Compound, Symmetry, Method, Result, measured
K3Pb2Sn4H3, P31m, r2SCAN+rVV10, density 4.94 g/cm³; cohesive energy 2.68 eV/atom, -
AlCLa3, R3m, r2SCAN, density 5.33 g/cm³; energy above competing phases 31 meV/atom; cohesive energy 4.89 eV/atom; states at Fermi level 0.43 per eV per atom, -
barium monoferrite (BaFe2S4), I4/m, r2SCAN+rVV10, density 4.02 g/cm³; cohesive energy 4.65 eV/atom, -
cubic perovskite CsHgF3, Pm-3m, r2SCAN, density 6.72 g/cm³; energy above competing phases -15 meV/atom; cohesive energy 2.96 eV/atom, -
S3SnTl4, P4/ncc, r2SCAN+rVV10, density 7.89 g/cm³; energy above competing phases 28 meV/atom; cohesive energy 3.18 eV/atom, density 7.84 g/cm³ (tetragonal)
I2Pb, P-62m, r2SCAN+rVV10, density 7.10 g/cm³; energy above competing phases 84 meV/atom; cohesive energy 2.65 eV/atom, "I2Pb (2H, P-3m1): density 6.16 g/cm³; I2Pb (P-3m1): cohesive energy 1.97 eV per atom"
C3Re2Y2, C2/m, r2SCAN, density 9.75 g/cm³; energy above competing phases -17 meV/atom; cohesive energy 7.02 eV/atom; states at Fermi level 0.35 per eV per atom, -
AgNaO4Rh2, P2/m, r2SCAN, density 7.32 g/cm³; energy above competing phases 112 meV/atom; cohesive energy 4.22 eV/atom, -
ReTaTi2, I4/mmm, BEEF-vdW, density 11.69 g/cm³; states at Fermi level 1.40 per eV per atom, -
Ca2O6SbSc, R3, r2SCAN, density 4.60 g/cm³; energy above competing phases 24 meV/atom; cohesive energy 5.72 eV/atom, -
LuPo, Fm-3m, r2SCAN+rVV10, density 10.85 g/cm³; energy above competing phases 174 meV/atom; cohesive energy 4.34 eV/atom; states at Fermi level 0.67 per eV per atom, -
Y4CI5, C2/m, r2SCAN+rVV10, density 5.48 g/cm³; energy above competing phases -13 meV/atom; cohesive energy 4.56 eV/atom; states at Fermi level 0.44 per eV per atom, -
LiHS, Ama2, vdW-DF3-opt2, density 1.44 g/cm³; energy above competing phases -24 meV/atom, LiHS (P42/mmc): density 1.38 g/cm³
CoLi2O4Rh, Pmc21, r2SCAN+U, density 5.31 g/cm³; energy above competing phases 51 meV/atom, -
HgSrTl2, P4/mmm, r2SCAN, density 9.85 g/cm³; energy above competing phases 50 meV/atom; cohesive energy 1.94 eV/atom; states at Fermi level 0.56 per eV per atom, -
Bi2CdS4, Fd-3m, PBEsol, density 5.93 g/cm³, -